First-principles data

rev-vdW-DF2 gives bilayer SnS2 in antiparallel alignment as it slides from the AbC AcB to the AbC BaC configuration (under a vertical pressure of 8 GPa, sites lettered from the bottom, anions in capitals) (remark: not checked against measurements; sensitive to the choice of valence shells) a potential energy barrier for sliding one layer over the other of 92.43 meV per unit cell, a sliding energy barrier per unit area of 7.897 meV/Å^2 and a peak shear stress between the layers of 1842 MPa.
rev-vdW-DF2 gives a bilayer of α-In2Se3-type In2S3 (fourfold side down) sliding from AbBcA BaAcB to AbBcA CbBaC stacking (sites lettered from the bottom, anions in capitals) (remark: not checked against measurements; rough, as the gap is nearly or fully closed; a layer's own planes slip at some shifts, so it may keep its form only by symmetry; sensitive to the choice of valence shells; a change to the β form may be easier than sliding) a sliding barrier (out of AbBcA BaAcB stacking) of 21.06 meV per unit cell, a sliding barrier per area (out of AbBcA BaAcB stacking) of 1.607 meV/Å² and a sliding barrier (out of AbBcA CbBaC stacking) of 20.82 meV per unit cell.
optB86b-vdW gives an α-In2Se3 homobilayer (both tetrahedrally coordinated sides at the interface) switching from AcBbA BcCaB to AcBbA CaAbC by interlayer sliding (under a vertical pressure of 1 GPa, sites lettered from the bottom, anions in capitals) (remark: not checked against measurements; a layer's own planes slip at some shifts, so it may keep its form only by symmetry; sensitive to the choice of valence shells; a change to the β form may be easier than sliding) a potential energy barrier for sliding one layer over the other of 32.78 meV per unit cell and a sliding energy barrier per unit area of 2.311 meV/Å^2.
r2SCAN+rVV10 predicts that a parallel bilayer of PtSe2 on SnS2 sliding from AbC AbC to AbC BcA stacking (sites lettered from the bottom, anions in capitals, strained to a common lattice) (remark: not checked against measurements) has a sliding barrier (out of AbC BcA stacking) of 22.60 meV per unit cell, a sliding barrier per area (out of AbC BcA stacking) of 1.936 meV/Å², a sliding barrier (out of AbC AbC stacking) of 15.52 meV per unit cell and a peak interlayer shear stress (out of AbC BcA stacking) of 427 MPa.
rev-vdW-DF2 predicts that a 0°-aligned WSe2 bilayer undergoing interlayer slip from AbA-BcB to AbA-CaC stacking (under a vertical pressure of 2 GPa, sites lettered from the bottom, anions in capitals) (remark: not checked against measurements; sensitive to the choice of valence shells) has a potential energy barrier for sliding one layer over the other of 29.48 meV per unit cell, a sliding energy barrier per unit area of 3.128 meV/Å^2 and a peak shear stress between the layers of 827 MPa.
r2SCAN+rVV10 predicts that a bilayer of MoSSe (S-Mo-Se from the bottom) sliding from AbA BaB to AbA CbC stacking (sites lettered from the bottom, anions in capitals) (remark: not checked against measurements) has an activation energy for interlayer sliding from AbA CbC stacking of 5.13 meV per unit cell and a peak shear stress between the layers on leaving the AbA BaB registry of 545 MPa.
r2SCAN+rVV10 predicts that a parallel bilayer of ZrSe2 on GaSe sliding from AbbA BcA to AbbA CaB stacking (sites lettered from the bottom, anions in capitals, strained to a common lattice) (remark: not checked against measurements) has a sliding barrier (out of AbbA BcA stacking) of 21.19 meV per unit cell, a sliding barrier per area (out of AbbA BcA stacking) of 1.722 meV/Å² and a sliding barrier (out of AbbA CaB stacking) of 7.26 meV per unit cell.
optB86b-vdW gives bilayer ZrSe2 in antiparallel alignment as it slides from the AbC AcB to the AbC BaC configuration (under a vertical pressure of 2 GPa, sites lettered from the bottom, anions in capitals) (remark: not checked against measurements; sensitive to the choice of valence shells) a potential energy barrier for sliding one layer over the other of 24.88 meV per unit cell, a sliding energy barrier per unit area of 2.029 meV/Å^2 and a peak shear stress between the layers of 468 MPa.